Computed values

crystal; symmetry; system; functional; remark; result
germanium; Fd-3m, #227; ordered Ti-for-Ge substitution (1 per 16 Ge sites), neutral Ge15Ti supercell, space group F-43m, (111)[11-2] shear, all other stress components relaxed; RPBE; "not checked against measurements; earlier instabilities weren't tested"; "ideal shear strength (first peak of the true stress) 3.67 GPa; engineering shear strain at the peak stress 20.4 %; change in the ideal shear strength from the pure host's -25.7 %"
CoSn; P6/mmm, #191; CoSn-type crystal, [-12-10] shear loading on (0001), cell otherwise free to relax; DFT-PBEsol; the same calculation in r2SCAN missed its lab check; ideal shear strength (first peak of the true stress) 12.2 GPa